{"compound": "InAs (indium arsenide)", "space_group": "Pa-3", "system": "(001)-oriented surface, film thickness 11.1 Å", "method": "r²SCAN", "surface energy σ [J m-2]": 0.46, "measured": "InAs (F-43m): surface energy = 0.43 J/m² (single crystal, (110) face, indentation)"}
{"compound": "S1 Sb2 Se1 Te1", "space_group": "P2_1/m", "system": "(010)-oriented surface, film thickness 6.1 Å", "method": "rVV10", "remark": "doubtful: it includes the strain energy of another functional's geometry", "surface energy σ [J m-2]": 0.57}
{"compound": "Al6 Cu1 Ni2 Pt1", "space_group": "P3m1", "system": "(11-20)-oriented surface, film thickness 4.1 Å", "method": "r²SCAN", "surface energy σ [J m-2]": 1.63}
{"compound": "BaPb3", "space_group": "R-3m", "system": "(0001) surface, 14.3 Å film", "method": "PBE", "remark": "doubtful: it includes the strain energy of another functional's geometry", "surface energy σ [J m-2]": 0.39}